Relaxed structures from a DFT study of Ru(Me-amd)2(CO)2 adsorbed on Ru(10-15) precovered with 1.8 Me-amd per nm²

They can include metastable forms and reference structures, such as a clean host or a free molecule. Learned potentials proposed many of the starting structures, and made any amorphous part.

A slab (C22H45N10O2Ru101), relaxed in rev-vdW-DF2 with the first 50 atoms held:
180
Lattice="14.2115 0 0 -6.4626 11.9131 0 0 0 25" pbc="T T F"
Ru 7.378 0.919 6
Ru 6.086 3.301 6
Ru 4.793 5.684 6
Ru 3.501 8.067 6
Ru 2.208 10.449 6
Ru 0.273 0.148 6.134
Ru -1.02 2.53 6.134
Ru -2.312 4.913 6.134
Ru -3.605 7.296 6.134
Ru -4.897 9.678 6.134
Ru 4.793 1.058 6.803
Ru 3.501 3.441 6.803
Ru 2.208 5.824 6.803
Ru 0.916 8.206 6.803
Ru -0.377 10.589 6.803
Ru 11.899 0.287 6.937
Ru 10.607 2.67 6.937
Ru 9.314 5.053 6.937
Ru 8.022 7.435 6.937
Ru 6.729 9.818 6.937
Ru 2.208 1.198 7.607
Ru 0.916 3.581 7.607
Ru -0.377 5.963 7.607
Ru -1.669 8.346 7.607
Ru -2.962 10.729 7.607
Ru 9.314 0.427 7.741
Ru 8.022 2.81 7.741
Ru 6.729 5.192 7.741
Ru 5.437 7.575 7.741
Ru 4.144 9.957 7.741
Ru -0.377 1.338 8.411
Ru -1.669 3.72 8.411
Ru -2.962 6.103 8.411
Ru -4.254 8.485 8.411
Ru -5.547 10.868 8.411
Ru 6.729 0.567 8.544
Ru 5.437 2.949 8.544
Ru 4.144 5.332 8.544
Ru 2.852 7.714 8.544
Ru 1.559 10.097 8.544
Ru 11.25 1.477 9.214
Ru 9.957 3.86 9.214
Ru 8.665 6.242 9.214
Ru 7.372 8.625 9.214
Ru 6.08 11.008 9.214
Ru 4.144 0.706 9.348
Ru 2.852 3.089 9.348
Ru 1.559 5.471 9.348
Ru 0.267 7.854 9.348
Ru -1.026 10.237 9.348
Ru 8.666 1.623 10.013
Ru 7.384 4.005 10.019
Ru 6.088 6.383 10.022
Ru 4.783 8.763 10.024
Ru 3.512 11.149 10.02
Ru 1.56 0.845 10.113
Ru 0.279 3.225 10.119
Ru -1.007 5.613 10.115
Ru -2.314 7.994 10.111
Ru -3.605 10.376 10.107
Ru 6.091 1.751 10.772
Ru 4.791 4.149 10.773
Ru 3.472 6.504 10.81
Ru 2.203 8.895 10.782
Ru 0.923 11.3 10.781
Ru 13.178 0.992 10.948
Ru 11.89 3.371 10.937
Ru 10.597 5.743 10.934
Ru 9.294 8.132 10.931
Ru 8.015 10.514 10.934
Ru 3.468 1.876 11.604
Ru -0.431 9.046 11.616
Ru -1.69 11.404 11.634
Ru 10.584 1.135 11.711
Ru 9.314 3.497 11.716
Ru 2.179 4.278 11.663
Ru 8.008 5.885 11.721
Ru 0.909 6.646 11.661
Ru 6.697 8.26 11.736
Ru 5.447 10.665 11.709
Ru 0.89 2.024 12.333
Ru -0.406 4.384 12.331
Ru -1.701 6.792 12.319
Ru -3.005 9.158 12.333
Ru -4.271 11.543 12.32
Ru 7.963 1.238 12.464
Ru 6.703 3.63 12.55
Ru 5.404 6.018 12.455
Ru 4.082 8.379 12.54
Ru 2.832 10.798 12.485
Ru 12.561 2.23 13.142
Ru 11.368 4.609 13.139
Ru 10.004 6.966 13.072
Ru 8.707 9.359 13.122
Ru 5.423 1.391 13.213
Ru 4.146 3.724 13.219
Ru 0.268 10.979 13.247
Ru 7.495 11.726 13.153
Ru 1.455 8.598 13.281
Ru 2.969 6.093 13.411
C 3.378 9.229 14.298
H 8.711 4.902 14.486
O 3.518 10.456 14.562
N 6.991 3.742 14.671
H 11.604 0.069 14.804
N 4.987 2.636 14.923
H -0.365 6.745 14.885
N 11.816 2.137 15.047
H 0.346 4.306 14.986
H 5.78 7.551 15.02
H 3.207 1.583 15.114
H 0.715 1.772 15.122
N 8.377 9.373 15.148
C 8.208 4.284 15.243
N 11.401 4.413 15.194
H 8.603 7.3 15.162
H -1.489 8.076 15.243
N 0.552 8.599 15.232
N -6.213 11.657 15.172
N 2.181 5.258 15.282
N 4.038 6.445 15.269
N 0.66 10.917 15.297
H 7.673 1.011 15.366
H -3.114 6.465 15.401
C 6.104 3.217 15.487
H 8.906 3.469 15.508
H 6.051 5.846 15.47
C -0.513 7.633 15.514
C 11.447 0.823 15.579
C 5.412 6.725 15.649
Ru 2.538 7.854 15.554
H 10.378 0.792 15.848
C 3.975 2.004 15.777
C 11.518 3.218 15.784
C 1.03 4.558 15.814
C 8.212 10.512 15.832
C 0.536 0.993 15.877
C 8.564 8.133 15.886
C 0.473 9.793 15.943
C 11.175 5.574 16.044
C 7.4 0.21 16.069
H 8.016 4.901 16.14
C 3.129 5.771 16.091
H 1.328 3.615 16.306
H 4.393 1.175 16.377
H 12.041 0.522 16.46
H 1.435 0.905 16.511
H -0.302 1.342 16.505
H 3.484 2.725 16.452
H 9.508 8.133 16.462
H 6.519 0.532 16.648
H 0.476 5.167 16.553
H 10.243 5.493 16.631
H -0.532 7.323 16.575
H 7.732 7.922 16.583
H 5.48 7.034 16.708
H 8.242 0.044 16.763
H -2.205 5.742 16.753
C 6.302 3.249 16.98
C 3.022 8.713 17.115
H 7.293 2.851 17.248
C 11.299 3.099 17.274
C 8.301 10.493 17.339
H 6.266 4.287 17.351
C 0.13 9.776 17.409
H 5.543 2.67 17.514
H 10.246 3.297 17.542
C 3.336 5.406 17.531
H 11.561 2.106 17.65
H 3.753 4.389 17.628
H -0.888 10.177 17.558
H 7.713 9.66 17.746
H -4.868 10.348 17.674
H 11.906 3.843 17.81
H 0.183 8.764 17.824
H 7.924 11.42 17.783
H 4.017 6.109 18.025
O 3.389 9.336 18.044
H 0.825 10.406 17.979
H 2.379 5.427 18.07

A slab (C22H45N10O2Ru101), relaxed in rev-vdW-DF2 with the first 50 atoms held:
180
Lattice="14.2115 0 0 -6.4626 11.9131 0 0 0 25" pbc="T T F"
Ru 7.378 0.919 6
Ru 6.086 3.301 6
Ru 4.793 5.684 6
Ru 3.501 8.067 6
Ru 2.208 10.449 6
Ru 0.273 0.148 6.134
Ru -1.02 2.53 6.134
Ru -2.312 4.913 6.134
Ru -3.605 7.296 6.134
Ru -4.897 9.678 6.134
Ru 4.793 1.058 6.803
Ru 3.501 3.441 6.803
Ru 2.208 5.824 6.803
Ru 0.916 8.206 6.803
Ru -0.377 10.589 6.803
Ru 11.899 0.287 6.937
Ru 10.607 2.67 6.937
Ru 9.314 5.053 6.937
Ru 8.022 7.435 6.937
Ru 6.729 9.818 6.937
Ru 2.208 1.198 7.607
Ru 0.916 3.581 7.607
Ru -0.377 5.963 7.607
Ru -1.669 8.346 7.607
Ru -2.962 10.729 7.607
Ru 9.314 0.427 7.741
Ru 8.022 2.81 7.741
Ru 6.729 5.192 7.741
Ru 5.437 7.575 7.741
Ru 4.144 9.957 7.741
Ru -0.377 1.338 8.411
Ru -1.669 3.72 8.411
Ru -2.962 6.103 8.411
Ru -4.254 8.485 8.411
Ru -5.547 10.868 8.411
Ru 6.729 0.567 8.544
Ru 5.437 2.949 8.544
Ru 4.144 5.332 8.544
Ru 2.852 7.714 8.544
Ru 1.559 10.097 8.544
Ru 11.25 1.477 9.214
Ru 9.957 3.86 9.214
Ru 8.665 6.242 9.214
Ru 7.372 8.625 9.214
Ru 6.08 11.008 9.214
Ru 4.144 0.706 9.348
Ru 2.852 3.089 9.348
Ru 1.559 5.471 9.348
Ru 0.267 7.854 9.348
Ru -1.026 10.237 9.348
Ru 8.664 1.62 10.01
Ru 7.374 3.998 10.014
Ru 6.08 6.39 10.026
Ru 4.792 8.767 10.008
Ru 3.501 11.147 10.027
Ru 1.556 0.845 10.116
Ru 0.288 3.222 10.12
Ru -1.003 5.608 10.116
Ru -2.299 7.998 10.125
Ru -3.594 10.362 10.134
Ru 6.063 1.742 10.803
Ru 4.786 4.136 10.808
Ru 3.486 6.526 10.776
Ru 2.21 8.915 10.768
Ru 0.909 11.282 10.773
Ru 11.883 3.353 10.925
Ru 10.584 5.729 10.917
Ru 9.313 8.149 10.924
Ru 7.992 10.539 10.948
Ru 13.169 0.976 10.955
Ru 3.458 1.9 11.623
Ru 0.887 6.663 11.629
Ru -0.371 9.064 11.638
Ru 10.574 1.12 11.719
Ru 9.306 3.497 11.682
Ru 2.185 4.264 11.669
Ru 7.992 5.884 11.71
Ru 6.706 8.272 11.728
Ru 5.409 10.649 11.727
Ru -1.691 11.424 11.657
Ru 0.871 2.029 12.332
Ru -0.425 4.372 12.321
Ru -1.673 6.727 12.296
Ru -2.926 9.063 12.432
Ru -4.265 11.558 12.355
Ru 7.994 1.204 12.46
Ru 6.718 3.6 12.532
Ru 5.347 6.057 12.469
Ru 4.109 8.379 12.462
Ru 2.74 10.771 12.498
Ru 12.601 2.225 13.12
Ru 11.301 4.588 13.076
Ru 9.938 6.891 13.101
Ru 8.732 9.299 13.15
Ru 7.317 11.753 13.235
Ru 5.406 1.449 13.327
Ru 4.239 3.887 13.317
Ru 2.794 6.179 13.263
Ru 1.649 8.589 13.3
Ru 0.245 10.973 13.338
C -4.643 10.985 14.279
H 8.797 2.38 14.48
N 7.294 3.846 14.545
N -2.647 8.627 14.544
H -0.556 8.767 14.517
H 9.403 4.042 14.584
H 0.867 4.114 14.616
H -1.156 7.088 14.601
N 9.221 8.074 14.747
H 5.869 9.561 14.722
Ru -2.704 10.757 14.704
N 4.205 0.857 14.933
O -5.577 11.54 14.944
N 6.033 11.632 14.896
H 2.315 1.738 15.009
C 8.592 3.363 14.953
N 1.562 6.051 14.993
C -3.676 7.728 15.015
C -1.333 8.133 14.96
N 12.186 1.997 15.095
N 5.181 4.584 15.117
H 7.187 7.803 15.109
N -0.492 11.289 15.223
C 5.548 0.758 15.345
H 11.89 4.06 15.282
N 2.019 8.28 15.309
C 6.472 4.387 15.437
C 0.886 4.842 15.442
C 6.039 10.314 15.508
C 12.173 0.765 15.644
C 3.25 1.743 15.588
H 3.627 2.776 15.641
C 8.144 7.576 15.597
H 2.968 10.113 15.611
H -0.158 5.05 15.733
H 8.202 6.488 15.703
H 3.315 5.134 15.839
C 1.642 7.091 15.821
C 11.878 3.152 15.922
H 8.692 3.23 16.042
H 7.012 10.115 15.99
H -2.464 6.315 16.139
H -1.23 8.147 16.06
C 2.878 9.139 16.109
C 4.354 5.19 16.154
C -3.39 6.889 16.243
H 3.884 8.691 16.173
H 0.394 9.678 16.216
H 1.392 4.361 16.303
H 4.592 6.261 16.312
H 5.249 10.205 16.261
H 10.884 3.097 16.396
H 10.014 6.168 16.413
C 0.134 10.719 16.417
C 6.014 1.539 16.534
H 5.58 2.539 16.497
C -3.229 10.56 16.458
H 3.029 1.38 16.61
H 7.109 1.626 16.562
H 8.182 8.05 16.596
H -1.574 3.316 16.711
H 1.06 11.258 16.679
C 6.938 4.768 16.831
H 8.028 4.782 16.919
C 11.79 0.573 17.094
H 4.446 4.669 17.125
H 6.569 5.766 17.098
H -3.306 7.53 17.141
H 2.509 9.297 17.138
H 10.798 0.097 17.175
C 1.319 6.936 17.286
H -0.552 10.755 17.283
H 0.372 6.39 17.407
H 5.68 1.061 17.474
O -3.679 10.34 17.516
H 11.749 1.521 17.638
H 6.551 4.071 17.592
H 6.052 11.834 17.601
H 2.095 6.348 17.807
H 1.222 7.904 17.791

A slab (C22H45N10O2Ru101), relaxed in rev-vdW-DF2 with the first 50 atoms held:
180
Lattice="14.2115 0 0 -6.4626 11.9131 0 0 0 25" pbc="T T F"
Ru 7.378 0.919 6
Ru 6.086 3.301 6
Ru 4.793 5.684 6
Ru 3.501 8.067 6
Ru 2.208 10.449 6
Ru 0.273 0.148 6.134
Ru -1.02 2.53 6.134
Ru -2.312 4.913 6.134
Ru -3.605 7.296 6.134
Ru -4.897 9.678 6.134
Ru 4.793 1.058 6.803
Ru 3.501 3.441 6.803
Ru 2.208 5.824 6.803
Ru 0.916 8.206 6.803
Ru -0.377 10.589 6.803
Ru 11.899 0.287 6.937
Ru 10.607 2.67 6.937
Ru 9.314 5.053 6.937
Ru 8.022 7.435 6.937
Ru 6.729 9.818 6.937
Ru 2.208 1.198 7.607
Ru 0.916 3.581 7.607
Ru -0.377 5.963 7.607
Ru -1.669 8.346 7.607
Ru -2.962 10.729 7.607
Ru 9.314 0.427 7.741
Ru 8.022 2.81 7.741
Ru 6.729 5.192 7.741
Ru 5.437 7.575 7.741
Ru 4.144 9.957 7.741
Ru -0.377 1.338 8.411
Ru -1.669 3.72 8.411
Ru -2.962 6.103 8.411
Ru -4.254 8.485 8.411
Ru -5.547 10.868 8.411
Ru 6.729 0.567 8.544
Ru 5.437 2.949 8.544
Ru 4.144 5.332 8.544
Ru 2.852 7.714 8.544
Ru 1.559 10.097 8.544
Ru 11.25 1.477 9.214
Ru 9.957 3.86 9.214
Ru 8.665 6.242 9.214
Ru 7.372 8.625 9.214
Ru 6.08 11.008 9.214
Ru 4.144 0.706 9.348
Ru 2.852 3.089 9.348
Ru 1.559 5.471 9.348
Ru 0.267 7.854 9.348
Ru -1.026 10.237 9.348
Ru 8.663 1.62 10.01
Ru 7.374 3.998 10.014
Ru 6.08 6.39 10.025
Ru 4.791 8.767 10.008
Ru 3.501 11.147 10.027
Ru 1.556 0.845 10.116
Ru 0.287 3.222 10.12
Ru -1.003 5.608 10.116
Ru -2.299 7.998 10.124
Ru -3.594 10.362 10.134
Ru 6.063 1.742 10.804
Ru 4.786 4.136 10.808
Ru 3.486 6.526 10.776
Ru 2.21 8.916 10.768
Ru 0.909 11.282 10.773
Ru 11.883 3.353 10.925
Ru 10.584 5.729 10.916
Ru 9.313 8.149 10.923
Ru 7.992 10.539 10.948
Ru 13.169 0.976 10.955
Ru 3.458 1.9 11.623
Ru 0.887 6.663 11.629
Ru -0.371 9.064 11.638
Ru 10.573 1.12 11.719
Ru 9.306 3.497 11.682
Ru 2.184 4.264 11.669
Ru 7.991 5.884 11.71
Ru 6.706 8.272 11.728
Ru 5.409 10.649 11.726
Ru -1.691 11.424 11.657
Ru 0.871 2.029 12.332
Ru -0.426 4.372 12.32
Ru -1.673 6.727 12.296
Ru -2.926 9.063 12.432
Ru -4.265 11.558 12.355
Ru 7.994 1.204 12.461
Ru 6.717 3.601 12.533
Ru 5.346 6.058 12.469
Ru 4.109 8.379 12.462
Ru 2.74 10.771 12.499
Ru 12.601 2.224 13.12
Ru 11.3 4.588 13.076
Ru 9.939 6.891 13.101
Ru 8.732 9.298 13.15
Ru 7.318 11.752 13.233
Ru 5.406 1.45 13.328
Ru 4.237 3.886 13.316
Ru 2.793 6.179 13.263
Ru 1.65 8.589 13.3
Ru 0.245 10.973 13.338
C -4.644 10.984 14.279
H 8.798 2.395 14.486
N 7.288 3.853 14.547
N -2.647 8.627 14.543
H -0.555 8.768 14.515
H 0.877 4.109 14.616
H 9.397 4.059 14.587
H -1.154 7.089 14.6
N 9.222 8.074 14.747
H 5.866 9.557 14.714
Ru -2.704 10.757 14.704
N 4.205 0.856 14.934
O -5.577 11.538 14.944
N 6.032 11.628 14.893
H 2.315 1.736 15.011
C 8.588 3.378 14.957
N 1.559 6.051 14.991
C -3.675 7.728 15.014
C -1.332 8.133 14.959
N 12.183 1.992 15.094
N 5.171 4.58 15.118
H 7.189 7.8 15.11
N -0.492 11.288 15.223
C 5.549 0.757 15.345
H 11.867 4.052 15.283
N 2.017 8.278 15.31
C 6.463 4.391 15.439
C 0.877 4.843 15.436
C 6.036 10.308 15.502
C 12.173 0.76 15.642
C 3.25 1.741 15.59
H 3.626 2.773 15.645
C 8.146 7.574 15.598
H 2.965 10.111 15.617
H -0.174 5.051 15.702
H 8.206 6.487 15.706
H 3.3 5.107 15.844
C 1.637 7.09 15.819
C 11.869 3.144 15.923
H 8.689 3.248 16.046
H 7.007 10.107 15.985
H -2.461 6.315 16.137
H -1.229 8.147 16.059
C 2.874 9.136 16.113
C 4.34 5.18 16.155
C -3.388 6.888 16.242
H 3.881 8.688 16.179
H 0.394 9.678 16.216
H 1.365 4.371 16.312
H 4.562 6.254 16.307
H 5.244 10.199 16.253
H 10.879 3.077 16.404
H 10.017 6.167 16.413
C 0.133 10.719 16.417
C 6.017 1.539 16.533
H 5.582 2.539 16.497
C -3.228 10.558 16.458
H 3.029 1.376 16.611
H 7.111 1.627 16.557
H 8.184 8.05 16.596
H -1.579 3.317 16.706
H 1.059 11.258 16.68
C 6.926 4.776 16.833
H 8.015 4.794 16.923
C 11.79 0.568 17.093
H 4.441 4.665 17.129
H 6.553 5.774 17.096
H -3.304 7.529 17.141
H 2.503 9.292 17.142
H 10.784 0.122 17.175
C 1.307 6.935 17.283
H -0.554 10.754 17.282
H 0.36 6.389 17.399
H 5.685 1.061 17.474
O -3.677 10.336 17.516
H 11.782 1.512 17.643
H 6.54 4.08 17.595
H 6.034 11.803 17.592
H 2.081 6.349 17.808
H 1.206 7.903 17.787

A slab (C22H45N10O2Ru101), relaxed in rev-vdW-DF2 with the first 50 atoms held:
180
Lattice="14.2115 0 0 -6.4626 11.9131 0 0 0 25" pbc="T T F"
Ru 7.378 0.919 6
Ru 6.086 3.301 6
Ru 4.793 5.684 6
Ru 3.501 8.067 6
Ru 2.208 10.449 6
Ru 0.273 0.148 6.134
Ru -1.02 2.53 6.134
Ru -2.312 4.913 6.134
Ru -3.605 7.296 6.134
Ru -4.897 9.678 6.134
Ru 4.793 1.058 6.803
Ru 3.501 3.441 6.803
Ru 2.208 5.824 6.803
Ru 0.916 8.206 6.803
Ru -0.377 10.589 6.803
Ru 11.899 0.287 6.937
Ru 10.607 2.67 6.937
Ru 9.314 5.053 6.937
Ru 8.022 7.435 6.937
Ru 6.729 9.818 6.937
Ru 2.208 1.198 7.607
Ru 0.916 3.581 7.607
Ru -0.377 5.963 7.607
Ru -1.669 8.346 7.607
Ru -2.962 10.729 7.607
Ru 9.314 0.427 7.741
Ru 8.022 2.81 7.741
Ru 6.729 5.192 7.741
Ru 5.437 7.575 7.741
Ru 4.144 9.957 7.741
Ru -0.377 1.338 8.411
Ru -1.669 3.72 8.411
Ru -2.962 6.103 8.411
Ru -4.254 8.485 8.411
Ru -5.547 10.868 8.411
Ru 6.729 0.567 8.544
Ru 5.437 2.949 8.544
Ru 4.144 5.332 8.544
Ru 2.852 7.714 8.544
Ru 1.559 10.097 8.544
Ru 11.25 1.477 9.214
Ru 9.957 3.86 9.214
Ru 8.665 6.242 9.214
Ru 7.372 8.625 9.214
Ru 6.08 11.008 9.214
Ru 4.144 0.706 9.348
Ru 2.852 3.089 9.348
Ru 1.559 5.471 9.348
Ru 0.267 7.854 9.348
Ru -1.026 10.237 9.348
Ru 8.696 1.622 10.029
Ru 7.376 3.996 10.007
Ru 6.077 6.388 10.023
Ru 4.801 8.776 10.018
Ru 3.516 11.162 10.038
Ru 1.557 0.848 10.127
Ru 0.264 3.22 10.128
Ru -1.02 5.602 10.131
Ru -2.308 7.991 10.13
Ru -3.593 10.374 10.127
Ru 6.067 1.738 10.804
Ru 4.777 4.143 10.785
Ru 3.49 6.526 10.771
Ru 2.199 8.906 10.775
Ru 0.9 11.286 10.765
Ru 11.884 3.361 10.94
Ru 10.572 5.746 10.93
Ru 9.305 8.127 10.924
Ru 8.003 10.523 10.913
Ru 13.178 0.965 10.961
Ru 3.463 1.883 11.641
Ru 2.168 4.255 11.627
Ru 0.861 6.655 11.627
Ru -0.401 9.046 11.616
Ru -1.697 11.438 11.639
Ru 9.28 3.512 11.724
Ru 7.988 5.876 11.714
Ru 6.724 8.253 11.713
Ru 10.574 1.089 11.845
Ru 5.368 10.607 11.83
Ru 0.888 2.029 12.331
Ru -0.416 4.433 12.334
Ru -1.716 6.721 12.325
Ru 6.692 3.583 12.45
Ru -2.959 9.1 12.403
Ru -4.296 11.55 12.404
Ru 7.961 1.239 12.461
Ru 5.36 6.011 12.517
Ru 4.053 8.357 12.458
Ru 2.716 10.752 12.469
Ru 11.24 4.558 13.117
Ru 8.671 9.267 13.07
Ru 12.605 2.288 13.16
Ru 4.197 3.851 13.238
Ru 2.771 6.182 13.235
Ru 9.947 6.941 13.169
Ru 1.592 8.582 13.2
Ru 7.387 11.646 13.208
Ru 5.461 1.475 13.338
Ru 0.254 10.944 13.304
N 11.066 1.101 13.927
N 5.595 10.788 13.905
H 5.54 8.725 14.293
H 9.327 2.174 14.389
H -0.515 8.864 14.377
C -4.455 11.385 14.409
C 12.022 0.172 14.455
N -2.62 8.841 14.513
H 6.998 4.049 14.573
H -1.212 7.229 14.603
H 1.021 2.85 14.696
N 5.279 5.29 14.672
N 9.259 8.274 14.78
C 5.366 9.678 14.834
Ru -2.591 10.98 14.811
C 9.983 1.419 14.858
H 7.346 5.753 14.907
C -1.307 8.304 14.901
H 9.39 0.503 15.049
N -1.002 3.183 15.016
O -5.512 11.612 15.046
N 4.527 1.024 15.126
C 6.633 4.945 15.123
C -3.634 7.998 15.079
N 11.189 4.267 15.164
N 3.263 6.268 15.229
H 4.317 9.702 15.183
N -0.217 11.343 15.228
C 5.907 0.829 15.346
H 7.259 8.023 15.26
H 2.764 2.069 15.433
H 9.422 5.331 15.407
C 0.325 2.921 15.553
C 4.491 5.947 15.587
H 6.04 9.713 15.702
H 10.35 1.815 15.818
C -1.94 3.754 15.773
H 1.309 6.739 15.759
C 8.219 8.065 15.782
C 12.281 0.26 15.949
C 3.75 1.982 15.902
H 4.221 2.981 15.914
H 9.31 3.646 15.933
C 9.972 4.529 15.916
H -1.135 8.383 15.987
H 0.387 1.965 16.104
H 0.689 9.683 16.131
H 12.396 1.305 16.25
H 7.713 1.628 16.217
H 0.692 3.746 16.19
H 6.679 4.681 16.193
C 2.32 6.839 16.181
H 6.741 11.645 16.215
H 6.302 2.692 16.335
H 8.335 7.127 16.347
H 2.509 7.917 16.348
C 6.627 1.65 16.379
H -2.512 6.645 16.353
C -3.288 7.414 16.434
C 0.495 10.738 16.355
H 8.218 8.909 16.495
H 1.473 11.222 16.528
H 4.985 11.739 16.529
C -2.976 10.8 16.592
H 3.619 1.629 16.942
H 6.045 6.692 16.887
H 10.06 6.968 16.927
H 10.158 4.827 16.959
C 5.021 6.301 16.954
H -2.918 8.216 17.094
H 2.338 6.316 17.153
C -1.811 3.815 17.279
H -0.098 10.8 17.287
H 6.424 1.275 17.4
H 4.399 7.063 17.434
H -0.863 3.392 17.622
H 5.052 5.421 17.619
H -1.89 4.848 17.654
O -3.314 10.723 17.713
H 11.589 3.237 17.751

A slab (C22H45N10O2Ru101), relaxed in rev-vdW-DF2 with the first 50 atoms held:
180
Lattice="14.2115 0 0 -6.4626 11.9131 0 0 0 25" pbc="T T F"
Ru 7.378 0.919 6
Ru 6.086 3.301 6
Ru 4.793 5.684 6
Ru 3.501 8.067 6
Ru 2.208 10.449 6
Ru 0.273 0.148 6.134
Ru -1.02 2.53 6.134
Ru -2.312 4.913 6.134
Ru -3.605 7.296 6.134
Ru -4.897 9.678 6.134
Ru 4.793 1.058 6.803
Ru 3.501 3.441 6.803
Ru 2.208 5.824 6.803
Ru 0.916 8.206 6.803
Ru -0.377 10.589 6.803
Ru 11.899 0.287 6.937
Ru 10.607 2.67 6.937
Ru 9.314 5.053 6.937
Ru 8.022 7.435 6.937
Ru 6.729 9.818 6.937
Ru 2.208 1.198 7.607
Ru 0.916 3.581 7.607
Ru -0.377 5.963 7.607
Ru -1.669 8.346 7.607
Ru -2.962 10.729 7.607
Ru 9.314 0.427 7.741
Ru 8.022 2.81 7.741
Ru 6.729 5.192 7.741
Ru 5.437 7.575 7.741
Ru 4.144 9.957 7.741
Ru -0.377 1.338 8.411
Ru -1.669 3.72 8.411
Ru -2.962 6.103 8.411
Ru -4.254 8.485 8.411
Ru -5.547 10.868 8.411
Ru 6.729 0.567 8.544
Ru 5.437 2.949 8.544
Ru 4.144 5.332 8.544
Ru 2.852 7.714 8.544
Ru 1.559 10.097 8.544
Ru 11.25 1.477 9.214
Ru 9.957 3.86 9.214
Ru 8.665 6.242 9.214
Ru 7.372 8.625 9.214
Ru 6.08 11.008 9.214
Ru 4.144 0.706 9.348
Ru 2.852 3.089 9.348
Ru 1.559 5.471 9.348
Ru 0.267 7.854 9.348
Ru -1.026 10.237 9.348
Ru 8.67 1.615 9.998
Ru 7.368 4.005 9.998
Ru 6.081 6.384 10.02
Ru 4.793 8.765 10.014
Ru 3.505 11.154 10.012
Ru 1.567 0.848 10.138
Ru 0.263 3.226 10.13
Ru -3.602 10.376 10.135
Ru -1.023 5.619 10.161
Ru -2.308 7.989 10.159
Ru 6.082 1.755 10.775
Ru 4.795 4.139 10.774
Ru 3.487 6.519 10.791
Ru 2.205 8.909 10.78
Ru 0.913 11.281 10.775
Ru 13.172 0.993 10.92
Ru 11.888 3.363 10.919
Ru 10.588 5.74 10.93
Ru 9.288 8.133 10.905
Ru 8.006 10.512 10.923
Ru 3.474 1.856 11.63
Ru 2.183 4.266 11.612
Ru 0.901 6.674 11.639
Ru -0.399 9.031 11.649
Ru -1.688 11.401 11.641
Ru 10.576 1.114 11.724
Ru 9.245 3.479 11.725
Ru 7.999 5.878 11.726
Ru 6.705 8.265 11.716
Ru 5.409 10.653 11.738
Ru 0.894 2.015 12.34
Ru -3.023 9.164 12.334
Ru 7.983 1.243 12.447
Ru -4.299 11.538 12.434
Ru 6.687 3.603 12.455
Ru -0.363 4.437 12.481
Ru 5.37 5.983 12.544
Ru -1.8 6.779 12.477
Ru 4.088 8.388 12.452
Ru 2.834 10.783 12.453
Ru 12.551 2.173 13.139
Ru 11.167 4.453 13.085
Ru 9.872 6.926 13.107
Ru 8.615 9.335 13.099
Ru 7.374 11.671 13.084
Ru 5.507 1.425 13.203
Ru 4.144 3.733 13.226
Ru 2.843 6.183 13.251
Ru 1.613 8.634 13.286
Ru 0.31 10.968 13.268
C 0.452 4.925 14.291
H 0.38 7.376 14.455
H 6.967 7.738 14.548
H 3.988 1.022 14.612
N -4.038 11.574 14.58
O 1.571 5.314 14.69
N 5.605 6.139 14.654
N -1.622 6.934 14.725
H 5.282 8.205 14.727
N 8.075 10.633 14.846
H 8.835 2.852 14.946
C 11.516 2.4 15.042
N 10.811 3.632 14.951
H -0.614 8.778 15.015
H -1.996 11.238 15.005
N -1.321 2.674 15.146
Ru -1.291 4.741 15.099
N 10.291 6.922 15.126
C 6.03 7.453 15.064
C -0.441 7.695 15.123
C 3.681 0.089 15.15
H 9.94 0.945 15.174
N 4.457 4.207 15.182
H 8.967 4.585 15.217
H 6.101 10.067 15.181
H 6.509 1.152 15.316
H 3.29 7.456 15.344
N 2.063 9.143 15.28
N 0.811 11.107 15.291
C -4.938 11.047 15.385
C 9.441 3.63 15.453
H 11.54 0.32 15.563
H 2.988 2.797 15.594
C 5.125 5.294 15.575
H 8.303 6.491 15.561
C -2.699 7.142 15.566
C 10.887 1.192 15.677
H 0.6 2.222 15.793
C 7.008 10.24 15.773
H 13.681 0.853 15.872
C 1.578 10.204 15.929
C 6.909 0.404 16.029
C -0.435 1.933 16.027
C 2.839 8.174 16.047
C 3.712 3.412 16.148
C 9.174 6.922 16.064
H -0.092 7.462 16.143
H 3.616 0.367 16.213
H 6.15 7.56 16.152
H 7.247 9.317 16.324
H 8.909 7.946 16.38
H 7.775 0.884 16.519
H 9.417 3.459 16.547
H 6.791 11.026 16.516
H 3.66 8.643 16.618
H 4.364 2.728 16.726
H 2.208 7.588 16.742
H 6.129 0.217 16.791
H 10.692 1.362 16.756
H 3.132 4.04 16.845
H -2.156 8.799 16.797
C -0.719 4.949 16.853
C -2.463 7.746 16.929
C -4.696 10.905 16.869
H 9.391 6.312 16.958
H -0.649 2.185 17.083
C 5.34 5.529 17.055
H -3.676 10.558 17.074
H 6.339 5.939 17.25
H -5.392 10.198 17.33
C 1.901 10.377 17.398
H -4.825 11.876 17.379
H 4.599 6.23 17.474
H -1.661 7.24 17.48
H -3.365 7.733 17.546
H 2.922 10.779 17.524
H 5.254 4.587 17.608
O -0.239 5.074 17.919
H 1.864 9.414 17.923
H 1.209 11.059 17.897
